InAl2Ga3N6 (P1)
functional: HSE12s
remark: doubtful: it includes the strain energy of another functional's geometry
ΔH<sub>mix</sub> relative to InGa<sub>5</sub>N<sub>6</sub> (P31m) and InAl<sub>5</sub>N<sub>6</sub> (P31m): -2.159 meV/atom